Calculated properties

Ti4CoNi3Si4 (Pm, No. 6) | GGA-PBE | density of states within about 0.4 eV of the Fermi level: 0.642 states/eV per atom
simple cubic Sn | r²SCAN | density of states within about 0.4 eV of the Fermi level: 0.539 states/eV per atom
W3VS8 (Pmm2), +2.4% shear strain between [001] and [100] | GGA-PBE | density of states within about 0.4 eV of the Fermi level: 0.234 states/eV per atom
ZrCo6Ge6 (P6/mmm), +3% biaxial strain in the (0001) plane | GGA-PBEsol | density of states within about 0.4 eV of the Fermi level: 0.788 states/eV per atom